Calculated properties

## the aqueous cleavage of the Si-Si bond of Si(SiH3)F2-SiH3 (a cluster model of silicon) by HF2⁻, 2 further explicit waters, etchant at 1 mol/L, associative path
r²SCAN-D4/SMD//B3LYP-D4 results
remark: this method missed its lab check; the change with temperature is unreliable
log10 of the Eyring rate per bond in s⁻¹ (80 °C, 1 mol/L of etchant): 3.3

## the reaction Zn(C2H5)2F* → Zn(C2H5)2* + F* on W(110)
r²SCAN+rVV10//rev-vdW-DF2 results
remark: the same calculation in rev-vdW-DF2 missed its lab check; an adsorbate has partly split; further bonds break past the saddle
activation barrier from the adsorbed reactant: 0.10 eV

## reaction Zr(CH₃O)(CH₃)* → Zr(CH₃O)* + CH₃* on Al-terminated D0₂₃-ZrAl₃(110)
rev-vdW-DF2 results
remark: the saddle has no imaginary mode on a rigid slab
Zr-C distance in the transition state (breaking bond): 4.19 Å
net Bader charge on the adsorbate in the transition state: -0.03 e
zero-point correction to the forward barrier: -0.01 eV

## (101) surface of α-cristobalite SiO₂ with a single-silanol density of 4.9 nm⁻², etch step (*O)3SiCl + HCl(g) + H2O(g) → (*O)2SiCl2 + *OH + H2O(g) (HCl breaking the Si-O back bond, with H2O as the proton's relay), lateral cell size: 1.63 nm²
HSE06-D3(BJ)//r²SCAN+rVV10 results
remark: not checked against measurements; a better way to the gas may need less
desorption energy of the gaseous product: 0.34 eV